DFT results

crystal  symmetry  system  theory  remark  result
ZnBa2  Amm2, No. 38  fixed Ba2Au cell  MS-B86bl  -  computed band gap E_g 0.00 eV
ThLaN2I  P21/m, No. 11  at a pressure of 3 GPa  HISS+SOC  -  computed smallest direct gap 3.372 eV
Ag2KPO4  I-42m, No. 121  -  DFT (LDA)  -  directionally averaged hole effective mass (harmonic mean) 1.203 m_e
Si2Al  P4/mmm, No. 123  fixed Ga2Al cell  DFT-r2SCAN  doubtful  average band velocity magnitude at E_F 11.29 10⁵ m/s
Ag2RbFrTe2  P-3m1, No. 164  fixed FrKAg2Te2 cell  PET-MAD-S 1.6 (machine-learned potential)  without LO-TO splitting  highest Γ-point phonon frequency 130 cm-1
CaZnO2  R-3m  -  DFT-PBEsol  -  electron band mass 0.53 m_e
Ga2AuLa3  P4/mmm, No. 123  -  DFT-PBEsol  -  K_0 62 GPa
Ru3MoTaTi  P3m1, No. 156  -  DFT-PBEsol  without LO-TO splitting  highest Γ-point phonon frequency 236 cm-1